Computed values

Sr3FeGe2O9 (P-3m1)
functional: r2SCAN+U
mean Bader basin volume (Sr): 14.8 Å³
mean Bader basin volume (Fe): 6.8 Å³
mean Bader basin volume (Ge): 6.0 Å³
mean Bader basin volume (O): 11.7 Å³